With PBEsol on HSE06 geometries, we obtain for Al on Hf's site next to F on O's site in HfZrO4 (Pc) (polar orthorhombic phase, Hf and Zr in alternate (001) planes, charge -1, spin 1/2, on the O site with 2 Hf and 1 Zr at a mean 2.11 Å, about C1 symmetry, nucleus: Zr with 6 O at 2.05 to 2.25 Å and 1 F at 2.56 Å, with the most spin) (remark: not checked against measurements) a ⁹¹Zr quadrupole coupling constant C$_{Q}$ of -55.9 MHz.
With ωB97X-D3(BJ), we obtain for the gas-phase ligand exchange RuCl2(CO)3 + Al(CH3)3 → Ru(CH3)Cl(CO)3 + Al(CH3)2Cl a Ru–Cl interatomic distance for the bond that reacts in the first reactant of 2.31 Å, a Ru-Cl Mayer BO (reacting bond, reactant 1) of 0.95, a net charge on the Ru atom in reactant 1 by Hirshfeld partitioning of 0.39 e, a separation between the Al and C atoms of the second reactant's reacting bond of 1.96 Å, a Mayer bond order of the reacting Al-C bond in the second reactant of 1.05 and an aluminum partial charge in reactant 2 (Hirshfeld scheme) of 0.59 e.
Calculations on out-diffusion of oxygen at the (100) face of rhodium (most weakly bound atom of a 10.4 atoms/nm² O adlayer (6 per cell), the rest remaining adsorbed, from its most stable site at a depth of 2.15–4.3 Å to its most stable subsurface site within 2.15 Å of the surface) with rev-vdW-DF2 (remark: not checked against measurements; the layer reconstructs the surface, and other reconstructions may be lower; not the effective barrier, as the route passes a lower minimum that would trap the atom) yield an energy of the saddle point relative to the starting site, without zero-point energy of 1.20 eV.
With harmonic transition-state theory on RPBE//rev-vdW-DF2, we obtain for the reaction Ti(N(CH3)2)2Cl2* → Ti(CH3NCH2)(N(CH3)2)Cl2* + H* on Al-terminated Al3Ti(110) precovered with 5.0 C2H5 per nm² (simulation cell of 1.4 nm² in the surface plane) (remark: the barrier may be too high, as the path starts above the reactants' lowest state; the program warned about an electronic state; the layer rearranges into a higher form than its reference, and a lower one may exist; may be too fast, as any rise to the separated fragments isn't counted; the reactant is unbound in this method, so this means little) a log10 k$_{fwd}$ (s⁻¹) at 200 °C of -14.4, a log10 k$_{fwd}$ (s⁻¹) at 300 °C of -9.5 and a log10 k$_{fwd}$ (s⁻¹) at 400 °C of -6.0.
Calculations on the Al$_{Si}$–H$_{i}$ pair in zinc-blende carborundum (3C polytype, charge 0, Cs symmetry, local vibrational mode: the 3rd highest of 3, a bend or wag of H across its bond to C, in a phonon gap) with PBEsol at r2SCAN's lattice (remark: its lab check passed, but had no case like this) yield an ω$_{harm}$ of 665 cm⁻¹.
With r2SCAN + one-dimensional multiphonon theory with HSE06 coupling, we obtain for the Ga$_{As}$–V$_{As}$ pair in cubic gallium(III) arsenide (N↑ − N↓ equivalent to 0 μB at q = +1 and 1 μB at q = 0, higher-lying local minimum at q = 0) (remark: from an extrapolated curve; other routes probably dominate; such values missed their lab check badly, and real capture can be far faster) a direct nonradiative multiphonon electron capture cross section at room temperature, initial charge state +1 of 5.9e-15 cm².
With HSE06, we obtain for the In$_{Sn}$–In$_{Sn}$ pair in rutile stannic oxide (charge 0, spin 1, about Cs symmetry, nucleus: Sn with 6 O at 2.01 to 2.13 Å, 2.13 Å from the atom with the most spin) a spin density integrated over the atom's Voronoi cell of -0.007 electrons, a s-orbital spin population in the atom's PAW sphere of -0.004 electrons, a p contribution to the site's PAW-sphere spin magnetisation of -0.007 electrons, an integrated d spin density inside the atomic PAW sphere of -0.003 electrons and a N$_{f}$↑ − N$_{f}$↓ in the atom's PAW sphere of 0.001 electrons.
With rev-vdW-DF2, we obtain for an ordered monolayer of the phosphonic acid C6H7O3P (R-PO(OH)2 → RPO3H* + H*, R = phenyl, H* on a surface anion) on bare monoclinic ZrO2(001) (remark: this kind of calculation missed its lab check; at one density or more, includes a rearrangement of the surface; at one density or more, protons moved, so the layer isn't quite the equation's product) a grafting density that minimizes the energy per molecule (candidates 2.48 and 3.73) of 2.48 molecules/nm².
With transition-state theory on HSE06-D3(BJ)//r2SCAN+rVV10 with a ωB97M-V cluster correction, we obtain for the reaction Si3H8(g) → Si2H5* + SiH3* (dissociative adsorption; Si2H5 goes to the Ge atom and SiH3 to the Sn atom) at neighbouring atoms of two dimers in one row (bare Ge and bare Sn) on otherwise hydrogen-terminated Ge(001) 2x1 surface (2.56 nm² slab cell) (remark: r2SCAN+rVV10 missed its lab check on barriers; a lower path may exist) a common logarithm of the barrier-crossing frequency per free site, in s⁻¹, from the gas at 1 Torr and 300 °C of -1.4, a common logarithm of the barrier-crossing frequency per free site, in s⁻¹, from the gas at 1 Torr and 400 °C of -1.2, a common logarithm of the barrier-crossing frequency per free site, in s⁻¹, from the gas at 1 Torr and 500 °C of -1.1, a log10 of the rate constant in s⁻¹ from the adsorbed state at 300 °C of 4.6, a log10 of the rate constant in s⁻¹ from the adsorbed state at 400 °C of 5.7 and a log10 of the rate constant in s⁻¹ from the adsorbed state at 500 °C of 6.5.
Calculations on an H atom (of a hydroxyl; nearest O at 0.966 and 2.21 Å; its O has Zn at 1.99 Å (which has 4 O), Zn at 1.99 Å (4 O), Zn at 2.03 Å (4 O)) at an O vacancy holding two H (charge +2; as one H on metal and a hydroxyl; the missing O was bonded to 2 Ga and 1 Zn; nearest metals Ga at 1.7 Å, Zn at 2.0 Å, Ga at 2.9 Å, Zn at 3.0 Å and Ga at 3.3 Å) in amorphous Ga-Zn-O with Ga:Zn = 1:5 with HSE06 on r2SCAN geometries (remark: such values missed their lab check, which had only other elements; a learned potential made the glass) yield a C_Q (e²qQ/h) of ²H of 0.301 MHz and an electric-field-gradient (EFG) asymmetry η of 0.02.
Calculations on an In atom (with a share of the trapped electrons; neighbours O at 2.13, 2.19 and 2.25 Å; nearest metal In at 2.90 Å; 4.35 Å from the defect) at interstitial H (charge -1; as a hydroxyl; nearest metals In at 2.6 Å, Zn at 2.6 Å, In at 2.7 Å, Ga at 2.8 Å and Ga at 3.0 Å) in amorphous In-Ga-Zn oxide (In:Ga:Zn = 3:2:1) with r2SCAN (remark: not checked against measurements; a learned potential made the glass; it may ionize in a larger cell; metals trap two of the electrons, and in HSE06 such forms are almost never as stable as charge +1; without the cell's charged background, about 0.2 eV higher per unit of positive charge; with the core hole its sign may differ) yield an initial-state contribution to the In 1s binding energy shift from the average over In atoms in the defect-free film of 0.15 eV and a change in the atom's initial-state In 1s binding energy on introducing the defect of -0.15 eV.
Calculations on an O atom (bonded to 1 In and 3 Zn; 2.81 Å from the defect) at an O vacancy with one H 4.1 Å away (charge -1; as H on metal; the missing O was bonded to 1 In and 3 Zn; the metals nearest to the vacant site are In at 1.4 Å, Zn at 1.8 Å, Zn at 2.1 Å, Zn at 2.7 Å and Zn at 3.3 Å) in amorphous In-Zn oxide (In:Zn = 1:3) with LAK on r2SCAN geometries (remark: such values missed their lab check; a learned potential made the glass; it may ionize in a larger cell; metals trap two of the electrons, and in HSE06 such forms are almost never as stable as charge +1) yield a C_Q(¹⁷O) of 2.99 MHz.
With PBEsol, we obtain for layered hexagonal (held flat) Al0.75Sc0.25N with Ti on 8.33% of the cation sites and C on 8.33% of the anion sites (stress-free, one quasi-random Al32Sc12Ti4C4N44 cell) (remark: not checked against measurements) an E − E$_{wz}$ of 51.6 meV per formula unit.
With r2SCAN, we obtain for an O vacancy with added H near the interface of orthorhombic Hf0.5Zr0.5O2(100) on amorphous Al2O3 (0.0 Å into the amorphous Al2O3 from interface 1) (remark: one site in one model; a metastable level in HSE06; the passivant doesn't stay bonded at the defect; its depth differs with its charge; the same calculation in HSE06 missed its lab check) an ε(+3/+2) − E$_{VBM}$ (orthorhombic Hf$_{0.5}$Zr$_{0.5}$O$_{2}$) of 3.87 eV and an ε(+2/+1) − E$_{VBM}$ (orthorhombic Hf$_{0.5}$Zr$_{0.5}$O$_{2}$) of 1.05 eV.
Calculations on vacancy-mediated migration of sodium in niobium diboride (NbB$_{2}$) (P6/mmm, #191) (on the Nb sublattice, in a pair with one Nb vacancy) with r2SCAN yield a Q$_{B}$(Na, TS) from Bader charge analysis of 0.78 e, a magnetic moment of Na at the transition state of 0.01 Bohr magnetons, a V$_{rel}$ (saddle point) of 2.5 Å3, a d$_{min}$(Na-B) at the TS of 2.38 Å and a d$_{min}$(Na-Nb) at the TS of 2.56 Å.
With LAK on r2SCAN geometries, we obtain for a Zn atom (bonded to 4 O; 3.39 Å from the defect) at interstitial H (charge +1; as a hydroxyl; nearest metals Zn at 2.4 Å, Ga at 2.4 Å, Zn at 2.6 Å, In at 2.7 Å and Ga at 3.3 Å) in a-In–Ga–Zn–O with cation ratio In:Ga:Zn = 1:1:4 (remark: such values missed their lab check; a learned potential made the glass; includes a lasting rearrangement of the glass) a C_Q (e²qQ/h) of ⁶⁷Zn of 34.3 MHz.
With rev-vdW-DF2, we obtain for the band of the O-H stretch of OH bonded to Si (one mode per cell) at the reacting site before the step (O)2Hf(NEtMe)2* + H2O → (O)2Hf(NEtMe)(OH)* + HNEtMe (earlier: Hf(NEtMe)4 binds at O-H and loses NEtMe as HNEtMe, then the grafted group loses NEtMe as HNEtMe to another O-H) on a-SiO$_{2}$ (4.1 OH/nm²) (lateral cell size 1.5 nm²) (remark: one small patch, and a learned potential made the glass) a mean bond distance of the stretching bonds of 0.972 Å.
With PBE0-D3(BJ)/SMD//B3LYP-D4, we obtain for the OH⁻/N(CH$_{3}$)$_{4}$⁺-driven aqueous cleavage of the Si-N bond in the SiO_xN_y model cluster Si(OSiH$_{3}$)(NH$_{2}$)$_{2}$-NHSiH$_{3}$ (associative reaction path, 1 M etchant as a preformed complex, 3 added explicit waters) (remark: this method missed its lab check) a Gibbs free energy of the product complex relative to the separated reactants at 25 °C of -23.4 kJ/mol.
With DD-PBE0 on HSE06 geometries, we obtain for Ca on Y's site next to Ge on Y's site in cubic Y2O3 (Ia-3) (charge +1, spin 1/2, on the Y site with 6 O at a mean 2.28 Å and the Y site with 6 O at a mean 2.28 Å, about C1 symmetry, nucleus: Y with 6 O at 2.24 to 2.36 Å, 4.95 Å from the atom with the most spin) a spin density integrated over the atom's Voronoi cell of 0.001 electrons.
Calculations on a surface Ti atom (bonded to 8 Si, and to I and Ti of the adsorbate; level with the adsorbate-free surface's top heavy atom; one of 2 alike) beside intact adsorbed TiI4 on clean C54 TiSi$_{2}$(001) surface (θ = 0.64 nm⁻²) with RPBE ΔSCF on r2SCAN+rVV10 geometries (remark: its lab check passed, but had no case like this; the thin slab distorts; the surface is metastable, as it has a lower form; partly dissociated, with a bond stretched by over 18%; its calibration, in a metal, may not carry over) yield a binding energy of the Ti 2p3/2 photoemission line (zero at the Fermi level, calibrated using one measured line) of 453.90 eV.
Calculations on a Br$_{i}$ center in titanium monosilicide (TiSi) (Pnma, #62) (ground-state site, Br source gas: Br$_{2}$) with r2SCAN+rVV10 on rescaled r2SCAN geometries (remark: not checked against measurements; the lowest interstitial has a host atom off its site, which may take a high barrier to reach; in the undisturbed crystal it would dissolve less, bind to vacancies more strongly and perhaps move faster; the small cell strains the interstitial, raising its energy) yield an energy of solution ΔE$_{sol}$ (ZPE not included) of 6.38 eV and a ZPE-corrected solution energy (ZPE from r2SCAN) of 6.41 eV.
Calculations on the removal of one surface atom as GeBr(g) on mixed H/Br-terminated Ge(110), made from the one-H-per-top-Ge-atom surface by replacing 2.2 H per nm² with Br (lateral cell area of 1.36 nm²) with RPBE//r2SCAN+rVV10 (remark: not checked against measurements; an upper bound) yield a removal energy of the most easily removed site found, with surface species providing any ligands of 3.05 eV.
With RPBE//r2SCAN+rVV10, we obtain for the reaction Hf* + 4 Cl* + 4 Htfac(g) → Hf vacancy + Hf(tfac)4(g) + 4 HCl(g) (tfac = trifluoroacetylacetonate) at a top Hf atom (originally bonded to 4 O and 3 Cl) on chlorinated ($\bar{1}$11)-oriented slab of monoclinic HfO$_{2}$ with 9.2 × 10¹⁴ chlorine atoms per cm² (lateral cell area of 1.31 nm²) (remark: r2SCAN+rVV10 missed its lab check on which materials etch; includes the strain of a crowded layer; may include a rearrangement of the surface) an overall reaction energy per atom removed of -1.66 eV.
With r2SCAN+rVV10, we obtain for initially bare Nb(110), after adsorbing 6.5 F per nm² (0.92 nm² cell) an average Bader charge on added F atoms coordinated to 3 Nb of -0.78 e and an average F-Nb distance for added F with 3 bonded Nb neighbors of 2.236 Å.
Calculations on the etch step (*N)2(*NH)SiF + HF(g) + NH3(g) → (*N)(*NH)SiF2 + *NH + NH3(g) (HF breaking the Si-N back bond (to *N), with NH3 as the proton's relay) on β-Si$_{3}$N$_{4}$ (0001) slab with 6.0 surface NH$_{2}$ and 6.0 surface NH per square nanometer (lateral cell area of 1.50 nm²) with r2SCAN+rVV10 (remark: not checked against measurements; a proton is already shared or passed in the adsorbed state) yield a total co-adsorption energy of the two molecules in the initial state, negative for binding of -1.25 eV.
Calculations on a C atom (bonded to 2 H at 1.08 to 1.10 Å and 2 Si at 1.95 to 1.98 Å; bonded to the added H; 0.7 Å into the amorphous SiO2 from the interface at the Si face (0001) of 4H-SiC) at interstitial H (charge +1; 1.1 Å into the amorphous SiO2 from the interface at the Si face (0001) of 4H-SiC) in a stack of SiO$_{2}$ on 4H-SiC(0001) and (000-1) with r2SCAN ΔSCF on HSE06 geometries (remark: atoms' shifts narrowly missed their lab check; one small model of the interface) yield a C 1s core-level shift (CLS) referenced to the same atom in the defect-free cell of 0.54 eV.
Calculations on a surface Si atom (bonded to O, Si and Ge, and to Cl of the adsorbate; 1.5 Å below the adsorbate-free surface's top heavy atom) beside reacted Cl2 (split into Cl (on Ge) and Cl (on Si)) on Si$_{0.5}$Ge$_{0.5}$(100) with OH and H coadsorbed at the Si and Ge sites, respectively, of every dimer, on alternate sides of the row (θ = 0.82 nm⁻²) with r2SCAN ΔSCF on r2SCAN+rVV10 geometries (remark: one random arrangement of the alloy; other products may be lower) yield a binding energy E$_{b}$ of the silicon 2p3/2 level with respect to the vacuum level of the surface without adsorbates (calibrated to one measured line) of 105.35 eV, a Si 2p3/2 CLS relative to the substrate component of 1.71 eV, an initial-state contribution to the substrate-referenced silicon 2p3/2 binding-energy shift of 1.05 eV and a relaxation contribution to the Si 2p3/2 chemical shift with respect to the substrate peak of 0.66 eV.
With r2SCAN on HSE06 geometries, we obtain for the Mn$_{Ga}$–F$_{i}$ pair in wurtzite gallium(III) nitride (charge -1, spin 2, about Cs symmetry, nucleus: N with 1 Mn at 1.95 Å and 3 Ga at 1.95 to 1.96 Å, 1.95 Å from the atom with the most spin) (remark: in a test radical the isotropic part was over 25% off the all-electron value) a ¹⁴N Fermi contact hyperfine constant of -2.09 MHz and an axial part b of the ¹⁴N hyperfine interaction (A∥ = a$_{iso}$ + 2b) of -0.69 MHz.
With optB88-vdW//rev-vdW-DF2, we obtain for BH$_{2}$(ads) on Ru(10$\bar{1}$5) with an initial acetylacetonate coverage of 1.8 per nm² (1.69 nm² cell, acac: acetylacetonate) (remark: the same calculation in rev-vdW-DF2 missed its lab check on clean surfaces) a formation energy with BH$_{3}$(g) and H$_{2}$(g) as reference states of -2.69 eV.
With r2SCAN ΔSCF on HSE06 geometries, we obtain for an As atom (bonded to 1 Si at 2.34 Å, 1 Ga at 2.54 Å and 1 In at 2.73 Å; bonded to the added Si; 0.6 Å into the In0.5Ga0.5As from the interface) at a Ga dangling bond (backed by three As) with Si in place of the Ga (charge +2; 1.4 Å into the In0.5Ga0.5As from the interface) in a stack of Al$_{2}$O$_{3}$-covered In$_{0.5}$Ga$_{0.5}$As(110) (remark: atoms' shifts narrowly missed their lab check; one small model of the interface; the alloy is an ordered stand-in) a ΔBE(As 3d) vs. the interior average of defect-free In$_{0.5}$Ga$_{0.5}$As of 0.73 eV.
With rev-vdW-DF2, we obtain for Ru(Me-amd)2(CO)2 adsorbed on Al-terminated RuAl(100) precovered with 14.9 Al per nm² (1.61 nm² cell, Me-amd: N,N'-dimethylacetamidinate) (remark: this method missed its lab check on clean surfaces; the surface itself rearranges; the layer is metastable; it binds differently on the clean surface) an adsorption energy relative to that on the clean surface (positive = destabilized) of -0.04 eV.
With LDA on r2SCAN+rVV10 geometries, we obtain for a shorted capacitor of polar (Pca21) Hf0.5Zr0.5O2 (001) between Ti-ended TiN(111) electrodes (8 cation planes thick, ordered alloy, rock-salt TiN strained to fit the film, abrupt single-domain model, polarization counted from cubic fluorite, with Pt in place of the metal of the electrode's first plane at its top interface, polarized away from the top interface) (remark: not checked against measurements; an electrode reconstructed; the film became distorted at an interface) a normal component of the electric field within the film (negative if directed against the polarisation) of -10.6 MV/cm.